Computed values

Task: estimate the harmonic transition-state theory on rev-vdW-DF2 result for the reaction NiHCl* + H* → NiCl* + H₂* on the Al/Ni-terminated NiAl(110) surface (remark: this method missed its lab check on barriers).
Answer: log10 of the forward rate constant in site⁻¹ s⁻¹ at 200 °C and unit coverages 1.3, log10 of the forward rate constant in site⁻¹ s⁻¹ at 300 °C and unit coverages 3.4, log10 of the forward rate constant in site⁻¹ s⁻¹ at 400 °C and unit coverages 4.9 and log10 of the backward rate constant in site⁻¹ s⁻¹ at 300 °C and unit coverages 6.1

Task: estimate the r²SCAN result for an In atom (bonded to 5 O; to 6 O without the defect; 3.13 Å from the defect) at interstitial H (charge +1; as a hydroxyl; nearest metals Zn at 2.5 Å, In at 2.7 Å, Zn at 2.7 Å, In at 2.8 Å and Zn at 2.8 Å) in amorphous In-Ga-Zn oxide (In:Ga:Zn = 3:1:1) (remark: such values missed their lab check, which had only other elements; a learned potential made the glass).
Answer: ¹¹⁵In quadrupolar coupling constant C_Q 225 MHz and EFG asymmetry parameter η 0.59